Computed values

Formula	Symmetry	System	Theory	Density of states within about 0.2 eV of the Fermi energy [states/eV per atom]
TaMo3S4Se4	Pm	sheet, 1 layer	r2SCAN+D3(BJ)	0.276
V-W compound VW	-	(001)-oriented film, about 9 Å thick ({110} on the underlying cubic axes), with Hf for the outermost V	r²SCAN	0.865
Au8Sb	-	(110) film, about 13 Å thick, with Pd for the outermost Au	HISS	0.242
V3Al	Cmmm	(010) surface, 6.4 Å film	PBEsol	0.994
CaLaCuGa	-	(110) film, about 10 Å thick, with Ba for the outermost Ca	HISS	0.437
tetragonal Ba-Y-Bi compound BaYBi(001)	I4/mmm	9.1 Å film	optB88-vdW	1.242
tetragonal SrIr$_{2}$Ge$_{2}$ (strontium iridium germanide)	I4/mmm	(100) surface plane, 8.4 Å film	PBEsol	0.384
triclinic Ni$_{8}$SnAs$_{2}$ (nickel tin arsenide)	P-1	(100) surface plane, 4.1 Å film	MS-PBEl	0.845